When interstitial H (charge 0; as unbonded H; nearest metals Zn at 2.4 Å, Ga at 2.6 Å, Ga at 2.7 Å, Ga at 2.7 Å and Ga at 2.8 Å) in amorphous Ga-Zn oxide (Ga:Zn = 5:1) is calculated with r2SCAN (remark: not checked against measurements; a learned potential made the glass; this form is never the stable one in HSE06), the standard deviation of the complete electron paramagnetic resonance line shape from hyperfine coupling to indium, gallium and hydrogen nuclei is 22.5 mT, the standard deviation of the complete electron paramagnetic resonance line shape from hyperfine coupling to all indium, gallium and hydrogen nuclei but the single largest contributor is 2.8 mT and the spin participation ratio (as a fraction of a cell of about 170 atoms) is 0.017.